| formula | symmetry | system | functional | result |
|---|---|---|---|---|
| Ti2AlGe3 | Amm2 | - | r2SCAN | formation energy -0.47 eV per atom |
| NbSnCrO6 | #102 | - | HSE06 | calculated energy band gap 3.29 eV |
| InTh3N | #221 | - | r2SCAN | formation energy -0.84 eV per atom |
| Ba3In4O9 | R32 | - | r2SCAN | shear modulus of elasticity 48 GPa; elastic modulus 127 GPa |
| Zr8ON8 | R3m | - | r2SCAN | formation energy -2.02 eV per atom |
| Pt11Ge6 | P-4m2 | (102) surface | r2SCAN | surface formation energy 1.22 J m⁻² |
| Ac2NaSbO6 | #14 | neutral oxygen vacancy | r2SCAN | total magnetic moment difference (cell with one vacancy minus perfect cell) 0.00 μ_B |
| WTeSe | #186 | - | G₀W₀@r2SCAN (with r2SCAN's spin-orbit coupling added) | calculated spin-orbit-corrected G0W0 minimum direct gap 1.40 eV; calculated Eg,dir − Eg (G0W0+SOC) 0.31 eV |
| PdSr3O4 | #25 | - | HSE06 | calculated energy band gap 1.92 eV |
| Sn3Ru2La3 | #12 | - | r2SCAN | volume per atom 26.1 A^3/atom |
| MgMn3Mo4O16 | P2 | - | r2SCAN+U | volume per atom 11.3 A^3/atom |
| Mn2Ru3Sn | P-3m1 | - | r2SCAN | bulk modulus 202 GPa |
| Fe3Ge | Pm-3m | - | r2SCAN | bulk modulus 167 GPa |
| Li2O | P42/mnm | (110) surface | r2SCAN | ionization energy 3.32 eV |
| Ti6Fe6Zn11O32 | #155 | ion: Cu, by: interstitial, directions: 1 | r2SCAN+U (on a learned potential's structures, which DFT didn't relax again where its forces were small, with any size correction from that potential's own relaxations) | interstitial Cu migration barrier along the lowest-energy path 1.94 eV |
| Cr4SeS3 | I4/mmm | - | r2SCAN+rVV10 | volume per atom 16.6 A^3/atom |